Crystal  Case  Functional  Remark  Shortest distance from the molecule's Ni to the surface's Ru [Å]  Shortest distance from the molecule's C to the surface's Ru [Å]  Elongation of the molecule's most stretched Ni-C bond on adsorption [%]  Net Bader charge of the adsorbed molecule [e]
clean Ru(0001) surface  bis(cyclopentadienyl)nickel adsorbed, 1.01 nm² cell  r2SCAN+rVV10  crowded by its periodic images; the adsorbed molecule has a nearly broken bond  2.39  2.12  98  -0.76